Calculated properties

compound, space group, system, method, remark, result
initially clean Al(110) with 1.1 F atoms added per nm², -, "recoil ejection of AlF from the surface, AlF recoiling as a unit along the outward normal, bound to the surface by 7 Al–Al bonds, its Al initially 1.68 Å below the uppermost atom, 0.90 nm² supercell at 0 K", r2SCAN+rVV10 on r2SCAN geometries, the same calculation in r2SCAN missed its lab check on differences between elements' cohesive energies, frozen-fragment dissociation energy for loss of neutral AlF 2.46 eV
an antiparallel bilayer of CdCl2 on SnSe2 in AbC BaC stacking, -, "sites lettered from the bottom, anions in capitals, strained to a common lattice", optB86b-vdW, not checked against measurements, VBM relative to the vacuum level above -6.036 eV; conduction band edge E_c relative to the vacuum level on the upper side -5.340 eV
zinc blende Al0.75Sc0.25N co-doped with 2.08% Zn and 2.08% Hf on the cation sites, -, "no applied stress, one SQS realization with cell contents Al34Sc12HfZnN48", r2SCAN+rVV10, not checked against measurements, a-axis lattice constant 4.506 angstrom
"amorphous multicomponent oxide with In, Ga and Zn cations in a mole ratio of 1:2:1", -, "In atom (neighbours O at 2.11, 2.12, 2.17, 2.24 and 2.44 Å; nearest metal Ga at 3.10 Å; 2.47 Å from the defect) at an O vacancy with one H 3.4 Å away (charge 0; as H on metal; the missing O was bonded to 1 In, 2 Ga and 1 Zn; the metals nearest to the vacant site are In at 1.8 Å, Zn at 2.0 Å, Ga at 2.5 Å, Ga at 3.2 Å and Ga at 3.3 Å)", LAK on r2SCAN geometries, not checked against measurements; a learned potential made the glass; the isotropic part lacks core polarization; this form is never the stable one in HSE06, isotropic ¹¹⁵In HFCC 41.7 MHz; ¹¹⁵In hyperfine interaction along the principal axis of weakest coupling 40.2 MHz; ¹¹⁵In A-tensor principal value (middle by absolute value) 40.4 MHz; strongest principal hyperfine coupling to the indium-115 nucleus 44.5 MHz
"amorphous multicomponent oxide with In, Ga and Zn cations in a mole ratio of 2:1:1", -, "O atom (neighbours Ga at 1.91 Å (which has 4 O), Zn at 1.96 Å (4 O), In at 2.24 Å (6 O), In at 2.33 Å (6 O); 2.3 Å from the defect) at an O vacancy (charge +2; the missing O was bonded to 1 In and 2 Ga; nearest metals In at 2.0 Å, Ga at 2.6 Å, Ga at 2.7 Å, Zn at 3.1 Å and Zn at 3.3 Å)", r2SCAN with a full core hole, such values missed their lab check; a learned potential made the glass, "defect-induced shift of the same atom's O K-edge onset -0.70 eV; ΔE_centroid (O K-edge XAS, relative to the same atom without the defect) -0.15 eV"
"α-cristobalite SiO2(101) with 4.9 single silanols per nm², after adding 2.5 HF per nm²", -, "one impact of a neutral 50 eV Ar atom, vertical incidence, aimed 0.1 Å from the highest Si, line passing 0.65 Å from an F at z = +0.4 Å and 0.10 Å from an Si at z = −1.1 Å (z up from the top), slab 0 K, depth below the host's top atom, negative above", r2SCAN molecular dynamics, "one trajectory, not a mean", depth of the projectile at t = 0.8 fs -3.53 angstrom; depth of the projectile at t = 5 fs -2.88 angstrom; depth of the projectile at t = 9.2 fs -2.24 angstrom; depth of the projectile at t = 13.4 fs -1.62 angstrom; depth of the projectile at t = 16.1 fs -1.28 angstrom; depth of the projectile at t = 19.2 fs -0.98 angstrom
"V-doped Ge (Fd-3m, 3.12 at.% substitutional V, 1.4×10²¹ cm⁻³)", -, "periodic charge-neutral doping, pristine r2SCAN lattice constants, SOC not included, using the L-valley conduction band edge", r2SCAN meta-GGA, not checked against measurements; the band edge that is followed isn't the host's outermost in this method, calculated undoped host band gap 0.448 eV
ScSi(010) slab with one Ag atom substituted at the Si site 0.4 Å below its Sc-terminated surface, -, unit-cell axes c < a < b, BEEF-vdW on rescaled rev-vdW-DF2 geometries, the same calculation in rev-vdW-DF2 missed its lab check on pure metals, reaction energy ΔE for host + Ag(s) → Ag-substituted host + Si(s) 1.53 eV; ΔE_seg (this site minus the equivalent site at 5.4 Å depth) -0.45 eV
Ga3AlP4, P-43m, "Pb on Ga's site, an ordered alloy", HSE06 hybrid DFT, this method missed its lab check, "maximum stable charge state, q_max 1 e; minimum stable charge state -1 e"
α-Al2O3, R-3c, "vacancy of O next to a vacancy of O, net spin 0 μB at charge 0 and 1 μB at charge -1", HISS, this method missed its lab check, trap level E_t − E_v (0/−1) 7.85 eV; trap depth E_c − E_t (0/−1) 1.59 eV
hydroxylated m-HfO2(-111) with 2.3 terminal and 2.3 bridging OH groups per nm², -, "band of the Al-C stretch of CH3 bonded to Al (mixed with the skeletal bend at Al bonded to two C and two O; rock of CH3 bonded to Al; one mode per cell) at the reacting site after the step O-H* + AlMe3 → O-AlMe2* + CH4, lateral cell size 1.3 nm²", DFT (PBEsol), such values missed their lab check in r2SCAN+rVV10; the product may have lower forms, ν̃_harm 652 cm-1
ordered Hf0.5Zr0.5O2, "Pc, monoclinic", "defect pair of substitutional scandium on the hafnium site and substitutional carbon on the oxygen site (ScHf–CO), polar orthorhombic phase, Hf and Zr in alternate (001) planes, charge +2, spin 1/2, on the O site with 1 Hf and 2 Zr at a mean 2.11 Å, about C1 symmetry, nucleus: O with 2 Zr at 2.12 to 2.26 Å, 1 Sc at 2.15 Å and 1 Hf at 2.20 Å, 2.68 Å from the atom with the most spin", HSE06 hybrid DFT, -, integrated p spin density inside the atomic PAW sphere 0.010 electrons
amorphous Ga-Zn oxide (Ga:Zn = 2:1), -, "H atom (neighbours Ga at 1.68 Å (which has 4 O), Zn at 1.71 Å (3 O); nearest O at 2.60 and 2.63 Å) at an O vacancy holding one H (charge +1; as H on metal; the missing O was bonded to 2 Ga and 1 Zn; nearest metals Ga at 1.7 Å, Zn at 1.8 Å, Ga at 3.0 Å, Zn at 3.3 Å and Ga at 3.5 Å)", HSE06 on r2SCAN geometries, "such values missed their lab check, which had only other elements; a learned potential made the glass", nuclear quadrupole coupling constant C_Q of ²H 0.076 MHz; EFG asymmetry parameter η 0.24
dissociation of adsorbed C2H5 into CH3CH* and H* on Al-terminated ZrAl3(110) (D0₂₃ structure), -, -, harmonic transition-state theory on RPBE//rev-vdW-DF2, -, log10 of the rate constant of the forward reaction in s⁻¹ at 200 °C -0.7; log10 of the rate constant of the forward reaction in s⁻¹ at 300 °C 1.6; log10 of the rate constant of the forward reaction in s⁻¹ at 400 °C 3.2; log10 of the reverse reaction rate per site in s⁻¹ at unit coverages and 300 °C 1.5
"fourth transition state for breaking the Si-O bond of SiF3-OSi(OH)3 by HF2⁻ in water, with SiF3-OSi(OH)3 as a cluster model of SiO2", -, "2 further explicit waters, etchant at 1 mol/L, associative path; at this point: Si-O breaks", B3LYP-D4/C-PCM, -, interatomic distance r(Si-O) for the bond to the departing group 3.069 angstrom; imaginary frequency magnitude 55 cm-1
c-boron arsenide, -, "substitutional chlorine on the arsenic site (ClAs), charge state +2, free-carrier scattering neglected, defect concentration 1 × 10²⁰ cm⁻³", HSE06 (partly with r2SCAN force constants) + T-matrix and Boltzmann transport, "the same calculation in r2SCAN missed its lab check on dopants that give free carriers; from a small supercell, whose images affect the defect strongly; rough, as an atom is too loosely held to be harmonic", lattice thermal conductivity at 300 K with a boundary scattering length of 20 nm 17.9 W/m-K; lattice thermal conductivity at 300 K with a boundary scattering length of 100 nm 40.6 W/m-K; lattice thermal conductivity at 300 K with a boundary scattering length of 1000 nm 61.2 W/m-K
Si vacancy near the Al2O3/Si(001) interface, -, "8.6 Å into the Si from interface 2, the lower (001) face of Si against Al2O3, at a site bonded to 4 Si", HSE06 hybrid DFT, one site in one model; one charge is only metastable; a nearby site is lower; a lower state of another sort isn't counted; not converged with the cell's size; this method missed its lab check, vertical CTL (-2 → -3) referenced to the Si VBM 1.48 eV; E_relax after vertical transition (-2 → -3) 0.13 eV; vertical CTL (-3 → -2) referenced to the Si VBM 1.18 eV; E_relax after vertical transition (-3 → -2) 0.17 eV; configuration coordinate displacement ΔQ for the -2/-3 transition 2.2 amu^½ Å
nitrogen on the oxygen site with added fluorine near the interface of a-Al2O3 on a-InGaZnO4, -, 6.5 Å from interface 1 on the amorphous InGaZnO4 side, HISS, one site in one model; a metastable level in HSE06; includes a wider rearrangement of the stack; an unsure charge correction; its depth differs with its charge; the same calculation in HSE06 missed its lab check, "E_t − E_v (+5/+4), a-InGaZnO4 1.34 eV"
clean Si0.25Ge0.75(001) (2 × 1), -, "band of the symmetric P-H stretch of PH2 bonded to Si (one mode per cell) at the reacting site after the step PH3(g) → PH2* + H* (at the two atoms of one dimer (bare Si and bare Si)), lateral cell size 2.5 nm²", rev-vdW-DF2, the product may have lower forms, ν̃_harm 2255 cm-1
vitreous GeO2, -, "one H2 molecule, site of lowest insertion energy in one supercell, nearest atom of the unperturbed glass 2.72 Å from its center, tightest contact H–O 2.52 Å", PBE0-D3(BJ) on r2SCAN+rVV10 geometries, not checked against measurements; a learned potential made the glass, "ΔE_sol (free gas → dissolved state, negative if exothermic) -0.14 eV"
hafnium silicate, "I41/amd, tetragonal", "substitutional iron on the hafnium site (FeHf), lowest-energy configuration for each charge state", DD-r2SCAN, the supercell may bias an open shell's anisotropy; not checked against measurements, "lowest of the three principal elastic dipole components, charge -1, Fermi level pinned to the VBM (positive = lattice dilation) -5.6 eV; middle eigenvalue of the elastic dipole tensor, charge state -1, E_F at the valence band maximum (positive for lattice expansion) -5.6 eV; highest principal component of the elastic dipole tensor, P_max (charge state -1, Fermi level at the valence band maximum, positive for expansion of the host) -0.6 eV"
N at the coincidence interface of Ru(0001) with β-Si3N4(0001), -, "one solute atom per 1.58 nm², matched at 25:3 surface cells, rotated by 30°, Si3N4 strained by 2.6% and 2.6%", RPBE, "the same calculation in r2SCAN missed its lab check; an idealized interface, with no sites tried inside the Si3N4; the fracture surfaces are metastable; includes a transfer of charge that parted faces wouldn't have", "effect of solute on work of separation, per solute atom, Rice-Wang (positive = cohesion-enhancing, negative = embrittling), Si3N4-side fracture surface carrying the solute 1.26 eV"
amorphous In-Zn oxide (In:Zn = 1:1), -, "O atom (bonded to 2 In and 2 Zn; 3.30 Å from the defect) at an O vacancy (charge +2; the missing O was bonded to 2 In and 2 Zn; nearest metals In at 2.4 Å, In at 2.7 Å, Zn at 2.7 Å, Zn at 2.7 Å and Zn at 2.7 Å)", r2SCAN meta-GGA, "not checked against measurements; a learned potential made the glass; without the cell's charged background, about 0.2 eV higher per unit of positive charge; with the core hole its sign may differ", initial-state O 1s binding energy relative to the average for oxygen in the defect-free film 0.31 eV; change in the atom's initial-state O 1s binding energy on introducing the defect -0.07 eV
ZrSi2, Cmcm, "C49 structure, axes c < a < b, in tension along [001], other stresses relaxed", r2SCAN meta-GGA, past the first instability in r2SCAN, volumetric strain at a tensile strain of 10% 4.8 %; volumetric strain at a tensile strain of 12.5% 6.2 %; volumetric strain at a tensile strain of 15% 7.5 %; volumetric strain at a tensile strain of 17.5% 9.3 %; volumetric strain at a tensile strain of 20% 10.7 %; volumetric strain at a tensile strain of 22.5% 12.0 %